DFT results

Ag adatom on suspended single-layer 1H-MoS2 with a single Nb_Mo substitution, TS for passing through the sheet
functional: r2SCAN+rVV10
d_min(Ag–Nb): 2.91 Å
deformation energy of the sheet: 6.85 eV